Crystal; Space group; System; Theory; Remark; Result
C2H5* on CH2CHCHCH2-precovered Ru(0001), 2.0 CH2CHCHCH2 nm⁻²; -; supercell area of 1.02 nm²; rev-vdW-DF2; -; "net Bader charge on the adsorbate -0.31 e; work function change on adsorption -0.22 eV; highest harmonic wavenumber of the adsorbate 3009 cm-1"
bare WC(0001), ending in W; -; ordered monolayer of the carboxylic acid C11H5F17O2 (R-COOH → RCOO* + ½ H2, R = 1H,1H,2H,2H-perfluorodecyl), Γ = 2.28 molecules nm⁻², 1/cell; r2SCAN+rVV10 on rev-vdW-DF2 geometries; not checked against measurements; work function of the uncoated surface 5.15 eV
indium substituting for silicon near the interface of amorphous SiO2 on amorphous InGaZnO4, model 2; -; at a depth of 0.3 Å in amorphous SiO2 from interface 1, 4-fold coordinated by O; HSE06 hybrid DFT; "one site in one model; includes a wider rearrangement of the stack; involves a charge at which the stack's own anions bond to each other; not converged with the cell's size; this method missed its lab check"; effective correlation energy U (charge 0) 0.29 eV
unpassivated clean GaAs(110) surface; -; "reaction H2S(g) → SH* + H* (dissociative adsorption; SH goes to the Ga atom and H to the As atom) at two bonded surface atoms (bare Ga and bare As), 1.35 nm² supercell"; HSE06-D3(BJ)//r2SCAN+rVV10; r2SCAN+rVV10 missed its lab check on barriers; "activation barrier (from the adsorbed state) 1.05 eV; transition-state energy (relative to the separated reactants) 0.09 eV; reverse barrier 1.14 eV"
Si3Ge (P-4m2) with S on 2.08% of the Si sites (7.5×10²⁰ cm⁻³); -; ordered alloy, periodic array of neutral dopants, site beside 2 Si and 2 Ge, at the undoped r2SCAN lattice, site symmetry mm2; r2SCAN meta-GGA; "not checked against measurements; another form is close in energy, and other methods may prefer it"; "mean nearest-neighbor distance of S 2.498 Å; shortest nearest-neighbor distance of S 2.391 Å; longest nearest-neighbor distance of S 2.605 Å; displacement of S from the lattice site 0.07 Å; mean nearest-neighbor distance of the replaced atom in the undoped host 2.379 Å; mean linear lattice strain if the cell were freed 0.014 %"
a shorted capacitor of wurtzite Al0.67Sc0.33N (0001) between Pt(111) electrodes; -; 8 cation planes thick, ordered alloy with zigzag chains of the rarer cation, fcc Pt strained to fit the film, single domain, with 1/3 O added for each outermost cation at its top interface, polarized toward the top interface; r2SCAN+rVV10; "not checked against measurements; an interface reacted"; "out-of-plane zero-field polarization of the structure in the film's middle (counted from the layered hexagonal structure) 100.7 μC/cm²; electric displacement field in the film's middle 98.6 μC/cm²; out-of-plane strain in the film's middle (relative to the bulk at the same in-plane lattice) -0.5 %"
amorphous In-Ga-Zn oxide (In:Ga:Zn = 3:1:1); -; "O vacancy (charge +1; the missing O was bonded to 4 In; nearest metals In at 1.9 Å, In at 2.1 Å, In at 2.3 Å, In at 2.8 Å and Zn at 3.8 Å)"; HSE06 hybrid DFT; "not checked against measurements; a learned potential made the glass; the structure isn't a minimum in HSE06"; energy relative to the mean of the two neighbouring charge states (positive if this form is never stable) 1.37 eV
non-crystalline In–Ga–Zn oxide with [In]:[Ga]:[Zn] = 10:1:1; -; "O atom (bonded to 3 In and 1 Zn; 3.36 Å from the defect) at an O vacancy holding one H (charge +1; as H on metal; the missing O was bonded to 4 In; nearest metals In at 2.0 Å, In at 2.5 Å, In at 2.6 Å, In at 3.4 Å and In at 4.2 Å)"; HSE06 on r2SCAN geometries; "such values missed their lab check; a learned potential made the glass"; quadrupole coupling C_Q of ¹⁷O 3.23 MHz
surface step CHC(O)CHC(O)O* + O* → CC(O)CHC(O)O* + OH* on the (100) face of rhodium; -; -; RPBE//rev-vdW-DF2; not checked against measurements; reaction energy (each species adsorbed separately) -0.37 eV
In-Zn-O in the amorphous phase (In:Zn at. ratio 1:3); -; "O atom (bonded to 4 Zn; 2.97 Å from the defect) at an O vacancy (charge +2; the missing O was bonded to 1 In and 3 Zn; nearest metals Zn at 2.2 Å, Zn at 2.4 Å, Zn at 2.4 Å, In at 2.6 Å and Zn at 3.1 Å)"; r2SCAN meta-GGA; "such values missed their lab check; a learned potential made the glass; the sign means little, as η is near 1"; "quadrupole coupling C_Q of ¹⁷O -1.32 MHz; field-gradient asymmetry η 0.90"
third transition state in the aqueous oxidation of the Ge-Si bond of Ge(OH)F2-SiH3 (a cluster model of SiGe) by peracetic acid; -; "3 further explicit waters, etchant at 1 mol/L, multistep oxidation; at this point: 2 Ge-O bonds form, O-O breaks and H transfer"; ωB97M-V/SMD//B3LYP-D4; -; "Ge-Si Wiberg bond order (bond to the leaving group) 0.12; intrinsic atomic orbital charge on the central Ge 1.06 e; intrinsic atomic orbital charge on the leaving Si 0.95 e"
clean Co(0001); -; ordered monolayer of the carboxylic acid C8H8O2 (R-COOH → RCOO* + ½ H2, R = benzyl), Γ = 4.76 molecules nm⁻², 2/cell; BEEF-vdW on rev-vdW-DF2 geometries; not checked against measurements; "reaction energy per molecule (from the uncoated surface and the gas, negative if favourable) -0.85 eV; work function of the uncoated surface 5.14 eV"
Co(CO)3(NO) on Co/Si-terminated CoSi(100) in the presence of preadsorbed iodine (4.3 × 10¹⁴ atoms/cm²); -; supercell area of 1.17 nm²; rev-vdW-DF2; "the surface itself rearranges; an adsorbed state may be short-lived"; "net Bader charge on the adsorbate -1.95 e; work function change on adsorption -0.01 eV; highest harmonic wavenumber of the adsorbate 2037 cm-1"
gas-phase transition structure for abstraction by H from RuH2(PF3)4, forming RuH(PF3)4 and H2; -; reaction path with 2S+1 = 2; ωB97X-D3(BJ); -; "Ru-H distance (breaking bond) 1.65 Å; Ru-H Mayer bond order (breaking bond) 0.74; H-H distance (forming bond) 1.65 Å; H-H Mayer bond order (forming bond) 0.06"
alpha-cristobalite SiO2 (101) surface carrying 4.9 × 10¹⁴ single silanols/cm²; -; band of the O-H stretch of hydrogen-bonded OH bonded to Si (2 modes per cell) at the reacting site before the step B-O-H* + HfCl4 → B-O-HfCl3* + HCl (earlier: BCl3 binds at O-H and loses Cl as HCl, then H2O replaces the grafted group's Cl with OH, releasing HCl (twice)), 1.6 nm² surface cell; r2SCAN+rVV10; "such values missed their lab check in r2SCAN+rVV10; rough for a hydrogen-bonded group"; anharmonic wavenumber (Morse estimate) 3352 cm-1
reduced-density amorphous InGaZnO4 (ρ = 5.53 g cm⁻³); -; "O vacancy holding one H (charge 0; as H on metal; the missing O was bonded to 1 In and 2 Zn; nearest metals Zn at 1.5 Å, Zn at 2.2 Å, In at 2.3 Å, Ga at 3.0 Å and Zn at 3.4 Å)"; HSE06 hybrid DFT; "not checked against measurements; a learned potential made the glass; it may ionize in a larger cell"; energy relative to the mean of the two neighbouring charge states (positive if this form is never stable) 1.04 eV
clean Mo(110); -; "band of the symmetric Mo-C stretch of CH bonded to two C and three Mo (mixed with the Mo-C stretch of C bonded to three C and Mo; one mode per cell) at the reacting site after the step Pt(MeCp)Me3 → Pt(MeCp)Me2* + Me*, 1.1 nm² surface cell"; DFT (PBEsol); "other bonds also changed, which the equation doesn't show; the product may have lower forms"; mean length of the stretching bonds 2.381 Å
perovskite BaTiO3 with 4 Ca for Ba and 4 Zr for Ti in 8 formula units; -; one quasi-random cell, stress-free, space group P1, pseudocubic axes a ≤ b ≤ c; r2SCAN+rVV10; not checked against measurements; "lattice constant a 3.981 Å; lattice constant b 4.014 Å; lattice constant c 4.083 Å; volume per formula unit 65.25 Å³"
dissociation of adsorbed Rh(CH2CHCH2)(CO)2 into adsorbed Rh(CO)2 and CH2CHCH2 on the Al/Rh-terminated RhAl(110) surface bearing 2.0 CH3CH(CH2)CH3 per nm²; -; supercell area of 1.01 nm²; harmonic transition-state theory on optB88-vdW//rev-vdW-DF2; "the same calculation in rev-vdW-DF2 missed its lab check on clean surfaces' barriers; the layer rearranges into a higher form than its reference, and a lower one may exist; may be too fast, as any rise to the separated fragments isn't counted"; "log10 of the forward rate constant in s⁻¹ (200 °C) 8.1; log10 of the forward rate constant in s⁻¹ (300 °C) 9.0; log10 of the forward rate constant in s⁻¹ (400 °C) 9.7; log10 of the reaction probability per collision from the gas (300 °C, if the layer doesn't block it) 0.0"
polar orthorhombic (Pca21) Hf0.5Zr0.5O2; -; (011) film at +2% biaxial strain, one quasi-random Hf16Zr16O64 cell, uniform polarization reversal with oxygen crossing the cation planes, through Pbcm; r2SCAN+rVV10; not checked against measurements; "switching barrier 146.7 meV per formula unit; spontaneous polarization (half the charge switched along c) 70.6 μC/cm²; spontaneous polarization (normal to the film) 48.9 μC/cm²"
single Nb-for-Ti substitution 4.6 Å deep in the Si/Ti-terminated C54-TiSi2(131) slab; -; indexed with a < b < c; rev-vdW-DF2; -; "height of Nb above the clean surface's top atoms -4.58 Å; displacement of Nb from the lattice site 0.01 Å; distance from Nb to the nearest Si 2.57 Å; distance from Nb to the nearest Ti 3.20 Å; Bader charge of Nb 0.71 e; largest displacement of a host atom 0.06 Å"
amorphous In-Ga-Zn oxide (In:Ga:Zn = 1:3:6); -; "O atom (bonded to 1 Ga and 3 Zn; 3.59 Å from the defect) at interstitial H (charge -1; as a hydroxyl; nearest metals Zn at 2.6 Å, Zn at 2.6 Å, Zn at 2.6 Å, Ga at 2.7 Å and Zn at 2.7 Å)"; LAK on r2SCAN geometries; "such values missed their lab check; a learned potential made the glass; metals trap two of the electrons, and in HSE06 such forms are almost never as stable as charge +1; includes a lasting rearrangement of the glass"; quadrupole coupling C_Q of ¹⁷O -1.86 MHz
carbon; #227; N on an interstitial site at the Shockley partial with a 30° angle between Burgers vector and dislocation line, Burgers vector 1/6⟨112⟩, line along ⟨110⟩, glide plane (111), core structure: glide set, with its core atoms paired along the line, one defect per 10.1 Å of line; r2SCAN meta-GGA; -; "distance from N to its nearest atom (in the bulk, charge 0) 1.27 Å; Löwdin charge of N (in the bulk, charge 0) -0.24 e; Hirshfeld moment of N (in the bulk, charge 0) 0.06 μB; relaxation volume (in the bulk, charge 0) 10.1 Å³"
gaseous MoCp(NH2)2; -; name: diamido(cyclopentadienyl)molybdenum; G0W0@ωB97X-D3(BJ)//ωB97X-D3(BJ); "not checked against measurements; a ground state's spin is unsure"; "binding energy of occupied level 1 (counted from the highest, with levels of like energy grouped) 6.2 eV; binding energy of occupied level 2 (counted from the highest, with levels of like energy grouped) 7.2 eV; binding energy of occupied level 3 (counted from the highest, with levels of like energy grouped) 7.8 eV; binding energy of occupied level 4 (counted from the highest, with levels of like energy grouped) 8.4 eV; binding energy of occupied level 5 (counted from the highest, with levels of like energy grouped) 8.7 eV; binding energy of occupied level 6 (counted from the highest, with levels of like energy grouped) 9.1 eV"